Calculated properties

According to PBE, the Pt2Al3 (10-10) surface [No. 164] (t_film = 7.3 Å) (remark: doubtful: the k-mesh, or the interpolation on it, may be too coarse) has a D(E) averaged from about 0.2 eV below to about 0.2 eV above EF of 0.275 states/eV per atom.

According to PBE, the rock-salt silver chloride (001) surface [No. 225] (t_film = 8.4 Å) has a surface energy per unit area of 0.13 J/m2.